Computed values

CuAg2C3N3S3 in Cm, +3.6% biaxial strain in the (001) plane, other dimensions held; DFT (r2SCAN); lowest optical phonon frequency at Γ (imaginary shown as negative): 33.78 cm^-1; orientationally averaged electronic relative permittivity εr,∞: 3.541; isotropically averaged refractive index n(λ → ∞): 1.882
tetragonal SrHfO3 in I4/mcm, +3% biaxial strain in the (100) plane; DFT (PBEsol); lowest optical phonon frequency at Γ (imaginary shown as negative): -65.57 cm^-1; orientationally averaged electronic relative permittivity εr,∞: 4.495; isotropically averaged refractive index n(λ → ∞): 2.120
GaBrI₂ in P-1, external pressure of 2 GPa; r2SCAN+D3(BJ); lowest optical phonon frequency at Γ (imaginary shown as negative): 34.64 cm^-1
ordered CdSe₀.₆Te₀.₄ in Imm2, +1.6% (010) biaxial strain, out-of-plane dimension fixed; hybrid DFT (HSE06); lowest optical phonon frequency at Γ (imaginary shown as negative): 33.42 cm^-1
Fe₇Ga in I4/mmm; DFT (r2SCAN); lowest optical phonon frequency at Γ (imaginary shown as negative): 148.1 cm^-1
aluminum sulfide in Pbcn, using the Ga₂S₃ cell parameters; hybrid DFT (HSE06); lowest optical phonon frequency at Γ (imaginary shown as negative): 110.4 cm^-1
Pt₃Ag₂Cu in P-3m1, uniaxially strained by +2% along [11-20]; DFT (PBEsol); lowest optical phonon frequency at Γ (imaginary shown as negative): 34.55 cm^-1
HfTa₂WO₁₀ in P4mm, under +1.8% shear between [110] and [001]; DFT (r2SCAN); lowest optical phonon frequency at Γ (imaginary shown as negative): -29.91 cm^-1
Hg2SeTe in R3m, +1.5% biaxial strain in the (11-20) plane; PET-OMat-S (machine-learned potential); lowest optical phonon frequency at Γ (imaginary shown as negative): 19.83 cm^-1
Cd₅Sn₃Se₈ in R-3m, +3% (0001) biaxial strain, out-of-plane dimension fixed; PET-OMat-S (machine-learned potential); lowest optical phonon frequency at Γ (imaginary shown as negative): -53.78 cm^-1
stannite-type Cu₂HgSnSe₄, uniaxially strained by +0.5% along [110]; SevenNet-l3i5+D3(BJ) (machine-learned potential); lowest optical phonon frequency at Γ (imaginary shown as negative): 28.60 cm^-1
CaAg₂GeS₄ in I222, uniaxially strained by +1.5% along [100]; SevenNet-0 (machine-learned potential); lowest optical phonon frequency at Γ (imaginary shown as negative): 46.81 cm^-1
Y₂BiO₂ in I4/mmm, under biaxial strain of +2.4% in the (100) plane; DFT (r2SCAN); lowest optical phonon frequency at Γ (imaginary shown as negative): 49.86 cm^-1
KSnH in Ama2, under biaxial strain of -3% in the (001) plane; PET-OMAD-S (machine-learned potential); lowest optical phonon frequency at Γ (imaginary shown as negative): 45.81 cm^-1
Ag2RuBr6 in Fm-3m, on the lattice of K2RuBr6; SevenNet-l3i5 (machine-learned potential); lowest optical phonon frequency at Γ (imaginary shown as negative): -74.11 cm^-1
InMnGaF6 in P312, +3% biaxial strain in the (0001) plane; PBEsol0; lowest optical phonon frequency at Γ (imaginary shown as negative): 49.48 cm^-1
TaZn in P4/mmm; hybrid DFT (HSE06); lowest optical phonon frequency at Γ (imaginary shown as negative): 163.4 cm^-1
CuGaCl₄ in I-4, under biaxial strain of -2% in the (001) plane; DFT (PBEsol); lowest optical phonon frequency at Γ (imaginary shown as negative): 56.03 cm^-1; orientationally averaged electronic relative permittivity εr,∞: 3.461; isotropically averaged refractive index n(λ → ∞): 1.860; Δn (ne − no): 0.092
1T-tantalum disulfide, under biaxial strain of -1.2% in the (0001) plane; HSE06+D3(BJ); lowest optical phonon frequency at Γ (imaginary shown as negative): 247.8 cm^-1
Ba₂AgSb in Fm-3m; DFT (r2SCAN); lowest optical phonon frequency at Γ (imaginary shown as negative): 56.30 cm^-1; direction-averaged lattice contribution to the thermal conductivity at room temperature: 1.179 W m-1 K-1; κl,avg (300 K, no isotope scattering): 1.183 W m-1 K-1
ordered Ge₀.₆₂₅Si₀.₃₇₅ in R3m, uniaxial [11-20] strain of +2.4%, laterally clamped; hybrid DFT (HSE06); lowest optical phonon frequency at Γ (imaginary shown as negative): 63.06 cm^-1
tetragonal zircon BiVO4 in I41/amd, -0.8% biaxial strain in the (001) plane; DFT (r2SCAN); lowest optical phonon frequency at Γ (imaginary shown as negative): 61.31 cm^-1; orientationally averaged electronic relative permittivity εr,∞: 5.396; isotropically averaged refractive index n(λ → ∞): 2.323; Δn (ne − no): 0.316; vs measured: unstrained BiVO4 (phase not stated): refractive index 2.45 (at 670 nm, mean index)
sulfur in Cmme; rVV10 (remark: doubtful: it relaxed to a cell whose proportions differ from the given one's by over 8%); lowest optical phonon frequency at Γ (imaginary shown as negative): 77.84 cm^-1
In₂Al₂NP₃ in Amm2; DFT (PBEsol); lowest optical phonon frequency at Γ (imaginary shown as negative): 48.03 cm^-1